{"formula": "orthorhombic AlGaN₂ (100) [wurtzite (11-20)] grown on cubic Si (110)", "xc": "r2SCAN+rVV10 with HSE06 band edges", "valence offset (film less substrate) [eV]": -2.11, "conduction offset (film less substrate) [eV]": 1.16}
{"formula": "I4/mcm Ta2Ni(101) on Fm-3m HfO2(110)", "xc": "r2SCAN+rVV10", "shortest distance across [Å]": 2.07, "interface dipole [eV]": 1.83}
{"formula": "cubic Na₂S (111) on hexagonal Sr₃GaN₃ (0001)", "xc": "r2SCAN+rVV10", "work of separation [J/m²]": 0.839, "shortest distance across [Å]": 2.38, "interface dipole [eV]": -1.15}
{"formula": "monoclinic Ba₂ZnO₃ (010) with a fcc Au (111) overlayer", "xc": "r2SCAN+rVV10 with HSE06 band edges", "remark": "this method failed a lab check: a barrier's change between two metals on one substrate", "electron barrier [eV]": 3.63, "hole barrier [eV]": 0.840}
{"formula": "cubic Y₂O₃ (110) on cubic PbSe (110)", "xc": "r2SCAN+rVV10", "work of separation [J/m²]": 0.748, "shortest distance across [Å]": 2.26, "interface dipole [eV]": -1.14}
{"formula": "tetragonal PtS (101) grown on cubic CsPbF₃ (100)", "xc": "r2SCAN+rVV10 with HSE06 band edges", "valence offset (film less substrate) [eV]": 0.704, "conduction offset (film less substrate) [eV]": -0.491}
{"formula": "monoclinic ZrTe₃ (001) on hexagonal BaAgP (10-10)", "xc": "r2SCAN+rVV10", "remark": "this method failed a lab check: work of separation", "work of separation [J/m²]": 0.589}
{"formula": "rock-salt KF (100) on cubic SrTiO₃ (100)", "xc": "r2SCAN+rVV10", "work of separation [J/m²]": 1.80, "shortest distance across [Å]": 2.07, "interface dipole [eV]": -2.26}